First-principles data

## subsurface N interstitial in Al-terminated γ-TiAl(110), indices of the four-atom cell, the most weakly bound atom of an adsorbed layer of 4.4 N atoms/nm² (3 per cell), with the others left on the surface, most stable site 2.15 to 5 Å deep
rev-vdW-DF2 results
remark: this method missed its lab check on pure metals
energy relative to N on the surface: -1.16 eV

## Sc-terminated ScSi(010) with subsurface interstitial N, lattice axes ordered c < a < b, 1.7 N/nm², most favourable site in the top 2.15 Å
BEEF-vdW on rescaled rev-vdW-DF2 geometries results
remark: the same calculation in rev-vdW-DF2 missed its lab check on pure metals; reference state: run without spin, though it may be magnetic
energy relative to N on the surface: 0.48 eV